DFT results

Task: estimate the r²SCAN+rVV10 result for an InTe5(001) slab (Cm).
Answer: surface formation energy 0.33 J/m²

Q: What does DFT (r2SCAN) give for a NaAl12(110) slab (I4/mmm)?
A: The surface formation energy is 0.80 J/m².